DFT results

## vacancy-compensated Gd-doped Pca2₁ HfO2, Gd on 6.25% of cation sites and vacancies on 1.56% of O sites, (001) film at +1% biaxial strain, one quasi-random Hf30Gd2O63 cell, uniform polarization reversal with the polar and spacer layers swapping roles
r²SCAN+rVV10 results
remark: 4f levels left out
V‡ per cation site: 34.37 Å^3
calculated band gap Eg (at the transition state): 3.82 eV

## vacancy-compensated Lu-doped Pca2₁ Hf0.5Zr0.5O2, Lu on 6.25% of cation sites and vacancies on 1.56% of O sites, (001) film at 0% biaxial strain, one quasi-random Hf15Zr15Lu2O63 cell, uniform polarization reversal with the polar and spacer layers swapping roles
r²SCAN+rVV10 results
V‡ per cation site: 33.77 Å^3
calculated band gap Eg (at the transition state): 4.12 eV